| Formula | Space group | Functional | Lowest optical phonon at the zone centre (negative if imaginary) [cm⁻¹] | Resistivity from phonons at 300 K (in the basal plane) [μΩ cm] | Resistivity from phonons at 300 K (along c) [μΩ cm] | Electron-phonon coupling constant λ | Electrons' mean free path at 300 K [nm] |
|---|---|---|---|---|---|---|---|
| MgYCu2 | P63/mmc | DFT-PBEsol | 80.00 | 24.49 | 24.59 | 0.516 | 4.649 |